DFT results

r2SCAN+rVV10 gives the reaction O-AlEt2* + N2O → O-AlEt(OEt)* + N2 (oxidant's insertion; following O-H* + AlEt3 → O-AlEt2* + C2H6; the grafted Al is bonded to one O and one OH of the surface) on SiO₂(101) (α-cristobalite, 4.9 single silanols/nm²) (1.63 nm² surface cell) a Δμ_z per cell (z outward, surface after the step minus surface before, any gaseous product removed) of 0.12 e Å.

r2SCAN+rVV10 predicts that the reaction B(C2H5)3(g) → B(C2H5)2* + C2H5* (dissociative adsorption; B(C2H5)2 goes to the N atom and C2H5 to the Ga atom) at two bonded surface atoms (bare Ga and bare N) on GaN(112̄0) (clean surface) (1.14 nm² surface cell) has a change in the supercell dipole moment along the outward surface normal from the pre-reaction surface to the TS of 0.31 e Å and a Δμ (outward, per cell), adsorbed products minus pre-step surface of 0.34 e Å.

r2SCAN+rVV10 gives the reaction C3H7* → H* + C3H6(g) (β-hydride elimination; the group's β H atom goes to a surface Ge atom that is two bonds from its site) at the two atoms of one dimer (Ge-C3H7 and Ge-H) on Ge-capped Si(001)-(2×1) surface, otherwise clean (2.36 nm² surface cell) (remark: a state with two lone dangling bonds may have a lower, spin-polarized form) a Δμ_z per cell (z outward, surface after the step minus surface before, any gaseous product removed) of -0.13 e Å.

r2SCAN+rVV10 predicts that the etch step (*Ge)SiCl3 → *GeCl + SiCl2(g) (SiCl2 leaving) on Ge(111) surface with each topmost Ge atom bonded to one H atom (1.25 nm² supercell) (remark: the saddle covers only part of the step) has a Δμ_z per cell (TS − initial surface, z pointing out of the surface) of -0.32 e Å, a Hirshfeld charge on the reacting Ge atom at the transition state of 0.09 e, a Hirshfeld charge on the reacting Si atom at the transition state of 0.18 e and a Hirshfeld charge on the reacting Cl atom at the transition state of -0.05 e.

r2SCAN+rVV10 gives the etch step (*Si)2(*SiH)SnH + H2O2(g) → (*Si)2SnH(OH) + *SiH(OH) (H2O2 breaking the Sn-Si dimer bond; Sn in place of the reacting Si atom) on Si(100)-(2×1), with one H on each dimer atom (1.18 nm² cell) a Δμ_z per cell (TS − initial surface, z pointing out of the surface) of 0.13 e Å, a Hirshfeld charge on the reacting Sn atom at the transition state of 0.17 e, a Hirshfeld charge on the reacting Si atom at the transition state of 0.08 e and an out-of-plane dipole change per cell with the reaction products still adsorbed (relative to the surface before reaction, positive outwards) of 0.12 e Å.

r2SCAN+rVV10 gives the reaction AsH2* + H* → AsH* + H2(g) (elimination from an adsorbed fragment; the group's H leaves with the other site's H) at two bonded surface atoms (Ga-AsH2 and P-H) on otherwise adsorbate-free GaP(110) (1.25 nm² surface cell) a change in the supercell dipole moment along the outward surface normal from the pre-reaction surface to the TS of 0.12 e Å and a Δμ_z per cell (z outward, surface after the step minus surface before, any gaseous product removed) of 0.00 e Å.

r2SCAN+rVV10 gives the reaction WF6 → WF5* + F* (dissociative adsorption) on bare Cu2O(111) (1.24 nm² cell) (remark: other bonds change too) a change in the supercell dipole moment along the outward surface normal from the pre-reaction surface to the TS of -0.53 e Å and a Δμ (outward, per cell), adsorbed products minus pre-step surface of -0.41 e Å.

r2SCAN+rVV10 predicts that the etch step (*N)SiCl3 + HCl(g) + H2O(g) → *NH + H2O(g) + SiCl4(g) (HCl breaking the last Si-N back bond, with H2O as the proton's relay; once the site has reacted with 2 HCl) on β-Si₃N₄(0001) surface with 6.0 Cl atoms and 6.0 NH groups per nm² (1.50 nm² supercell) (remark: includes the strain of a crowded layer) has a Δμ per cell along the outward normal (final minus initial surface, any gaseous product removed) of 0.19 e Å.

r2SCAN+rVV10 gives the reaction Zn(C2H5)2(g) → ZnC2H5* + C2H5* (dissociative adsorption; ZnC2H5 goes to the N atom and C2H5 to the Al atom) at two bonded surface atoms (bare Al and bare N) on AlN(112̄0) (clean surface) (1.07 nm² surface cell) (remark: the path is probably at a poor site) a Δμ (outward, per cell), adsorbed products minus pre-step surface of 0.13 e Å.

r2SCAN+rVV10 gives the reaction NH3 → NH2* + H* (dissociative adsorption) on clean anatase TiO₂(101) (1.16 nm² surface cell) a Δμ (outward, per cell), adsorbed products minus pre-step surface of 0.31 e Å.